DFT results

crystal & space group & case & functional & density of states within about 0.4 eV of the Fermi level [states/eV per atom] \\
\hline
SrMoNiP2 & I-4m2, tetragonal & neutral native nickel interstitial, simulation box of 25 atoms & r2SCAN meta-GGA & 0.487 \\
pyrite-type ruthenium dioxide & - & - & r2SCAN+D3(BJ) & 0.505 \\
Nb3Se4 & P63/m, hexagonal & substitutional arsenic impurity at the niobium site, substituted fraction x = 1/12 & DFT (PBEsol) & 0.430 \\
Ca2AgZn5 & P21/m & neutral Ag interstitial, 32-atom cell & r2SCAN meta-GGA & 0.436 \\